First-principles data

Calculations on Ru_Al in 2H-AlN (charge 0, spin 1/2, about C1 symmetry, nucleus: Al with 4 N at 1.86 to 1.89 Å, 3.21 Å from the atom with the most spin) with HSE06 (remark: the isotropic part lacks core polarization) yield a smallest-magnitude principal value of the ²⁷Al hyperfine tensor of 21.5 MHz, an aluminum-27 A-tensor principal value ranked second by magnitude of 22.0 MHz and a principal ²⁷Al hyperfine coupling of largest magnitude of 26.5 MHz.